Computed values

Formula  Symmetry  System  Functional  Remark  Result
Sn₂Co  I4/mcm, no. 140  (321) slab  r²SCAN  -  γ_surf 0.81 J m-2
AlHf₂Si  Amm2, no. 38  -  r²SCAN  -  mean atomic volume 18.0 Å³/atom
Al₂GaNa₄Si₃O₁₂Br  Cc, no. 9  (111̄) slab  r²SCAN  perhaps lowered by a distortion  γ_surf 1.17 J m-2
Co4GaGe3  R3  -  r2SCAN, from the optical spectrum  -  Drude plasma frequency 2.73 eV
MgIn2GeN4  I-42m  -  HSE06 with spin-orbit coupling where it matters, at 300 K  -  n-type DOS effective mass m_d* at the HSE06 level 0.17 m_0
PbZr₄C₃  R3̄m, no. 166  (0001) slab  r²SCAN  -  γ_surf 1.47 J m-2
HfMg₂O₄  C2/m, no. 12  -  r²SCAN  -  crystal density 5.42 g/cm^3; energy relative to competing phases 90 meV atom⁻¹; energy of cohesion 6.26 eV atom⁻¹
AgAlO2  Pna21  -  at 0 K, r2SCAN  -  largest component of the clamped Pockels tensor 5.28 pm/V; maximum clamped electro-optic figure of merit n³r/ε (ε along the field) 4.45 pm/V; highest clamped EO figure of merit n³r 40.6 pm/V